Calculated properties

Within r²SCAN+rVV10, MgAsP (C222) (+2.25% shear strain between [001] and [010]) is found to have an onset of strong absorption (10 per μm) of 2.327 eV, a reflectance at 589 nm of 33.99 %, a refractive index at 589 nm of 3.786, an extinction coefficient at 589 nm of 0.193, a refractive index at 193 nm of 1.569 and an extinction coefficient at 193 nm of 2.555.
Within DFT-LDA, orthorhombic xenon (Fmmm) is found to have an onset of strong absorption (10 per μm) of 6.603 eV, a reflectance at 589 nm of 6.765 %, a refractive index at 589 nm of 1.703, an extinction coefficient at 589 nm of 0.000, a refractive index at 193 nm of 2.161 and an extinction coefficient at 193 nm of 0.128. As measured, Xe (solid, Fm-3m) has a refractive index of 1.49 (40 K).
SeO2 (P42/mbc) (+6.75% shear strain between [110] and [001]) was studied in MGGAC, where its onset of strong absorption (10 per μm) equals 4.746 eV, its reflectance at 589 nm equals 11.93 %, its refractive index at 589 nm equals 2.055, its extinction coefficient at 589 nm equals 0.000, its refractive index at 193 nm equals 2.001 and its extinction coefficient at 193 nm equals 1.370. As measured, unstrained SeO2 (P42/mbc) has a refractive index of 1.76 (at 589 nm).
Within HSE, wolframite nickel tungstate (ε_biax = -1% in the (010) plane) is found to have an onset of strong absorption (10 per μm) of 4.506 eV, a reflectance at 589 nm of 16.51 %, a refractive index at 589 nm of 2.369, an extinction coefficient at 589 nm of 0.000, a refractive index at 193 nm of 2.305 and an extinction coefficient at 193 nm of 1.360.
K2NiF4-type barium orthostannate (3 GPa) was studied in TASK, where its onset of strong absorption (10 per μm) equals 5.738 eV, its reflectance at 589 nm equals 9.364 %, its refractive index at 589 nm equals 1.882, its extinction coefficient at 589 nm equals 0.000, its refractive index at 193 nm equals 2.258 and its extinction coefficient at 193 nm equals 0.303.
Within r²SCAN, SrGeP2O8 (C2/m) (+2.4% biaxial strain in the (001) plane, other dimensions held) is found to have an onset of strong absorption (10 per μm) of 5.921 eV, a reflectance at 589 nm of 6.545 %, a refractive index at 589 nm of 1.688, an extinction coefficient at 589 nm of 0.000, a refractive index at 193 nm of 1.956 and an extinction coefficient at 193 nm of 0.196.
monoclinic yttrium aluminum tantalum oxide (YAlTa₂O₈) (P2) was studied in HSE, where its onset of strong absorption (10 per μm) equals 5.877 eV, its reflectance at 589 nm equals 12.03 %, its refractive index at 589 nm equals 2.062, its extinction coefficient at 589 nm equals 0.000, its refractive index at 193 nm equals 2.930 and its extinction coefficient at 193 nm equals 0.646.
orthorhombic aluminum tetraoxycarbide (Cmc2₁) (+2.25% [010]/[100] shear strain) was studied in MGGAC, where its onset of strong absorption (10 per μm) equals 6.030 eV, its reflectance at 589 nm equals 7.485 %, its refractive index at 589 nm equals 1.753, its extinction coefficient at 589 nm equals 0.000, its refractive index at 193 nm equals 2.177 and its extinction coefficient at 193 nm equals 0.233. Experiment gives unstrained Al4CO4 (orthorhombic) a refractive index of 2.01 (at 589 nm, greatest principal value).
γ-tellurium dioxide (under uniaxial strain of -1% in the [001] direction) was studied in GGA-PBEsol, where its onset of strong absorption (10 per μm) equals 3.250 eV, its reflectance at 589 nm equals 20.47 %, its refractive index at 589 nm equals 2.653, its extinction coefficient at 589 nm equals 0.000, its refractive index at 193 nm equals 2.021 and its extinction coefficient at 193 nm equals 1.719. Experimentally, unstrained TeO2 (phase not stated) has a refractive index of 2.26 (at 633 nm, circularly polarised light).
Within GGA-PBEsol, InSnO3 (P-31m) is found to have an onset of strong absorption (10 per μm) of 2.634 eV, a reflectance at 589 nm of 16.76 %, a refractive index at 589 nm of 2.347, an extinction coefficient at 589 nm of 0.274, a refractive index at 193 nm of 1.801 and an extinction coefficient at 193 nm of 0.848.
Within HSE, cubic barium hexafluorozirconate (Fm3̄m) (ε_biax = -1.5% in the (110) plane) is found to have an onset of strong absorption (10 per μm) of 9.728 eV, a reflectance at 589 nm of 2.128 %, a refractive index at 589 nm of 1.342, an extinction coefficient at 589 nm of 0.000, a refractive index at 193 nm of 1.415 and an extinction coefficient at 193 nm of 0.000.
tetragonal lead metastannate (P4/mbm) was studied in HSE, where its onset of strong absorption (10 per μm) equals 4.457 eV, its reflectance at 589 nm equals 15.66 %, its refractive index at 589 nm equals 2.310, its extinction coefficient at 589 nm equals 0.000, its refractive index at 193 nm equals 2.347 and its extinction coefficient at 193 nm equals 1.651.